1. Ti₂GeSi₃ (P4/nmm): PET-OMAD-S (machine-learned potential) formation energy from the elements -0.43 eV per atom
2. Ga₅As₄Sb (Imm2): DFT-LDA formation energy from the elements -0.26 eV per atom
3. GaRhRuTa (F4̄3m): DFT (PBEsol) formation energy from the elements -0.51 eV per atom
4. La2AlSbTe6 (Cm): r²SCAN+D3(BJ) formation energy from the elements -0.95 eV per atom
5. Au2MgSiO4 (C2/m): r²SCAN+D3(BJ) formation energy from the elements -1.82 eV per atom
6. BiKFr₂H₂F₄ (I4/mmm): HSE06 hybrid DFT formation energy from the elements -1.74 eV per atom
7. Mg₇Se₃Te₄ (R3m): HSE06 hybrid DFT formation energy from the elements -1.18 eV per atom
8. BAl₃AsSb₃ (R3m): HSE06 hybrid DFT formation energy from the elements -0.08 eV per atom
9. IrCdRbBrCl₅ (P1): r2SCAN meta-GGA formation energy from the elements -1.26 eV per atom
10. MgGaScSe2Te2 (C2): vdW-DF formation energy from the elements -0.97 eV per atom
11. Al₃N₂As (Cm): DFT (PBEsol) formation energy from the elements -0.72 eV per atom
12. In₂LiPtTi₂ (P6̄m2): rSCAN formation energy from the elements -0.38 eV per atom
13. MoWSi₄ (P4/mmm): WC formation energy from the elements -0.49 eV per atom
14. NbWTiC₃ (P3m1): HSE06 hybrid DFT formation energy from the elements -0.54 eV per atom
15. Zn₃MgSSe₃ (P3m1): PBEsol+D3(BJ) (remark: doubtful: it includes the strain energy of another functional's geometry) formation energy from the elements -0.78 eV per atom
16. Zn₅Hg₂MgSe₈ (P3m1): PET-OMAD-S+D3(BJ) (machine-learned potential) formation energy from the elements -0.53 eV per atom
17. TiTaN₂ (P6̄2m): PET-OMAD-S (machine-learned potential) formation energy from the elements -1.53 eV per atom
18. AlNb₂C (R3m): optB88-vdW (remark: doubtful: it includes the strain energy of another functional's geometry) formation energy from the elements -0.58 eV per atom
19. CsRb2AgF4 (Imm2): DFT-LDA formation energy from the elements -2.34 eV per atom
20. AlPt₄Ge₃ (Pm): r2SCAN meta-GGA formation energy from the elements -0.63 eV per atom
21. AuNi2Sn (P4/mmm): DFT-LDA formation energy from the elements -0.14 eV per atom
22. InCuY₂ (P4/mmm): PET-OMAD-S (machine-learned potential) formation energy from the elements -0.39 eV per atom
23. AlCuPt₂ (Pmmm): SCAN formation energy from the elements -0.86 eV per atom
24. MgCs₂Cl₄ (I4/mmm): PBEsol+D3(BJ) formation energy from the elements -2.34 eV per atom
25. ZrNbGe₂As₂ (P4mm): MACE-MPA-0 (machine-learned potential) formation energy from the elements -0.60 eV per atom
26. TaNb2Mo (Immm): PET-MAD-S 1.6 (machine-learned potential) formation energy from the elements -0.09 eV per atom
27. AgSr₂ (Pnnm): r²SCAN+D3(BJ) (remark: doubtful: it includes the strain energy of another functional's geometry) formation energy from the elements -0.11 eV per atom
28. Mg4IrCu3 (P4/mmm): DFT (PBEsol) formation energy from the elements -0.12 eV per atom
29. cubic ZrMgF₆: DFT (PBEsol) formation energy from the elements -3.70 eV per atom
30. Sr₂SH₂ (P3̄m1): SCAN+rVV10 formation energy from the elements -1.39 eV per atom
31. Cu₃V (Pm3̄m): WC formation energy from the elements 0.25 eV per atom
32. ScCa₂IO₆ (R3): SevenNet-0 (machine-learned potential) formation energy from the elements -2.24 eV per atom